Calculated properties

| Formula | Symmetry | Method | Result |
|---|---|---|---|
| Na3LiTh2Te6 | C2/m | r²SCAN+rVV10 | Bader volume averaged over Na sites 10.2 Å³; Bader volume averaged over Li sites 4.6 Å³; Bader volume averaged over Th sites 23.8 Å³; Bader volume averaged over Te sites 50.5 Å³ |
| Ca3PtIn3Sn2 | P-62m | DFT (r2SCAN) | Bader volume averaged over Ca sites 14.7 Å³; Bader volume averaged over Pt sites 29.9 Å³; Bader volume averaged over In sites 25.4 Å³; Bader volume averaged over Sn sites 38.1 Å³ |
| ordered AgTe0.5S0.5 | P21 | DFT (r2SCAN) | Bader volume averaged over Ag sites 21.8 Å³; Bader volume averaged over Te sites 30.5 Å³; Bader volume averaged over S sites 24.0 Å³ |
| Li3AlF6 | Pna21 | DFT (r2SCAN) | Bader volume averaged over Li sites 2.9 Å³; Bader volume averaged over Al sites 3.0 Å³; Bader volume averaged over F sites 13.7 Å³ |
| Ni6SiSe2 | I4mm | DFT (r2SCAN) | Bader volume averaged over Ni sites 10.7 Å³; Bader volume averaged over Si sites 10.9 Å³; Bader volume averaged over Se sites 20.0 Å³ |
| Ga2ZrF6 | C2/m | r²SCAN+rVV10 | Bader volume averaged over Ga sites 22.9 Å³; Bader volume averaged over Zr sites 9.9 Å³; Bader volume averaged over F sites 16.2 Å³ |
| TlHgInCl4 | C2/m | r²SCAN+rVV10 | Bader volume averaged over Tl sites 31.6 Å³; Bader volume averaged over Hg sites 41.2 Å³; Bader volume averaged over In sites 17.5 Å³; Bader volume averaged over Cl sites 34.8 Å³ |
| Nb12ZnIn3 | Pmmm | DFT (r2SCAN) | Bader volume averaged over Nb sites 17.9 Å³; Bader volume averaged over Zn sites 16.3 Å³; Bader volume averaged over In sites 20.6 Å³ |
| Rb2Sn2Te3 | C2/c | r²SCAN+rVV10 | Bader volume averaged over Rb sites 30.3 Å³; Bader volume averaged over Sn sites 30.8 Å³; Bader volume averaged over Te sites 49.7 Å³ |
| Zr3MnGa3 | C2/m | DFT (r2SCAN) | Bader volume averaged over Zr sites 16.5 Å³; Bader volume averaged over Mn sites 15.8 Å³; Bader volume averaged over Ga sites 21.5 Å³ |
| LaZn2GaGe | P4/nmm | DFT (r2SCAN) | Bader volume averaged over La sites 22.8 Å³; Bader volume averaged over Zn sites 16.1 Å³; Bader volume averaged over Ga sites 19.4 Å³; Bader volume averaged over Ge sites 23.2 Å³ |
| Mg5Pt4Ga | P4/mmm | DFT (r2SCAN) | Bader volume averaged over Mg sites 5.2 Å³; Bader volume averaged over Pt sites 26.9 Å³; Bader volume averaged over Ga sites 25.9 Å³ |
| aragonite-type EuCO3 | - | DFT (r2SCAN) | Bader volume averaged over Eu sites 18.2 Å³; Bader volume averaged over C sites 2.9 Å³; Bader volume averaged over O sites 14.3 Å³ |
| La4PtSn | P21/m | DFT (r2SCAN) | Bader volume averaged over La sites 29.4 Å³; Bader volume averaged over Pt sites 35.7 Å³; Bader volume averaged over Sn sites 46.7 Å³ |
| La2MgPd4Si3 | P-4m2 | DFT (r2SCAN) | Bader volume averaged over La sites 21.4 Å³; Bader volume averaged over Mg sites 6.1 Å³; Bader volume averaged over Pd sites 22.2 Å³; Bader volume averaged over Si sites 17.1 Å³ |
| ZrTi2 | Cmcm | DFT (r2SCAN) | Bader volume averaged over Zr sites 22.2 Å³; Bader volume averaged over Ti sites 18.0 Å³ |
| IrIn6 | P4/mmm | DFT (r2SCAN) | Bader volume averaged over Ir sites 25.0 Å³; Bader volume averaged over In sites 23.9 Å³ |
| CsTl3U2Te6 | C2/m | r²SCAN+rVV10 | Bader volume averaged over Cs sites 38.1 Å³; Bader volume averaged over Tl sites 34.6 Å³; Bader volume averaged over U sites 23.7 Å³; Bader volume averaged over Te sites 44.6 Å³ |
| K4SnSiSe6 | P1 | r²SCAN+rVV10 | Bader volume averaged over K sites 22.5 Å³; Bader volume averaged over Sn sites 21.6 Å³; Bader volume averaged over Si sites 8.8 Å³; Bader volume averaged over Se sites 42.6 Å³ |
| LaYAu2 | P4/mmm | DFT (r2SCAN) | Bader volume averaged over La sites 23.0 Å³; Bader volume averaged over Y sites 15.3 Å³; Bader volume averaged over Au sites 30.4 Å³ |
| V5Ga2Ge | I4/mcm | DFT (r2SCAN) | Bader volume averaged over V sites 12.0 Å³; Bader volume averaged over Ga sites 16.7 Å³; Bader volume averaged over Ge sites 19.4 Å³ |
| Y2PdAl3 | P63/mmc | DFT (r2SCAN) | Bader volume averaged over Y sites 16.6 Å³; Bader volume averaged over Pd sites 28.3 Å³; Bader volume averaged over Al sites 18.6 Å³ |
| InZr3Te6 | P21/m | r²SCAN+rVV10 | Bader volume averaged over In sites 27.7 Å³; Bader volume averaged over Zr sites 15.4 Å³; Bader volume averaged over Te sites 38.2 Å³ |
| Cs2CdSnCl6 | Fm-3m | r²SCAN+rVV10 | Bader volume averaged over Cs sites 39.5 Å³; Bader volume averaged over Cd sites 15.5 Å³; Bader volume averaged over Sn sites 20.4 Å³; Bader volume averaged over Cl sites 32.5 Å³ |